{"formula": "Bi₄Ni₄Sc₃Y", "sg": "P4̄3m, cubic", "xc": "PET-OMAD-S (machine-learned potential)", "Hill shear modulus [GPa]": 56.32, "Young's modulus (Voigt–Reuss–Hill average) [GPa]": 140.8, "ω_max(Γ) of the simulation cell [cm-1]": 222.8, "alloy formation enthalpy from the F4̄3m parent compounds YNiBi and ScNiBi [meV/atom]": 11.22, "VRH Poisson's ratio": 0.250, "polycrystalline longitudinal sound velocity [km/s]": 4.357}
{"formula": "AlB₂N₂P", "sg": "P3m1, trigonal", "xc": "PET-OMat-S (machine-learned potential)", "Hill shear modulus [GPa]": 65.75, "Young's modulus (Voigt–Reuss–Hill average) [GPa]": 177.3, "elastic modulus C11 [GPa]": 306.6, "elastic modulus C12 [GPa]": 154.1, "elastic modulus C13 [GPa]": 63.77, "elastic modulus C33 [GPa]": 608.0}
{"formula": "B2 rubidium bromide", "xc": "PET-OMAD-S (machine-learned potential)", "Hill shear modulus [GPa]": 9.55, "Young's modulus (Voigt–Reuss–Hill average) [GPa]": 24.08, "elastic modulus C11 [GPa]": 36.06, "elastic modulus C12 [GPa]": 7.16, "elastic modulus C44 [GPa]": 7.19, "VRH Poisson's ratio": 0.261, "observed": "RbBr (Fm-3m): shear modulus = 6.5 GPa (298 K, Hill average of single-crystal elastic constants, ultrasonic); RbBr (NaCl structure, Fm-3m): Young's modulus = 16.71 GPa (polycrystal, 298 K, Voigt-Reuss-Hill average of single-crystal constants, from single-crystal elastic constants), Poisson's ratio = 0.298 (polycrystal, 298 K, Voigt-Reuss-Hill average of single-crystal constants, from single-crystal elastic constants)"}
{"formula": "SnAg₂Au", "sg": "P6̄m2, hexagonal", "xc": "DFT-r2SCAN", "Hill shear modulus [GPa]": 8.14, "Young's modulus (Voigt–Reuss–Hill average) [GPa]": 23.68, "elastic modulus C11 [GPa]": 91.61, "elastic modulus C12 [GPa]": 80.92, "elastic modulus C13 [GPa]": 74.76, "elastic modulus C33 [GPa]": 131.3}